monoclinic W2MoSi4Ge2 [C2, No. 5] was studied in PBE0 (remark: doubtful: it includes the strain energy of another functional's geometry), where its ΔE_mix vs. C222 W2MoSi6 and C222 W2MoGe6 equals 26.55 meV/atom.
Within HSEsol, triclinic W2MoSi5Ge [P1, No. 1] (remark: doubtful: it includes the strain energy of another functional's geometry) is found to have a ΔE_mix vs. C222 W2MoSi6 and C222 W2MoGe6 of 15.17 meV/atom.